First-principles data

* Mg3Ni3MnO8 (R-3m): r2SCAN+U bulk elastic modulus 167 GPa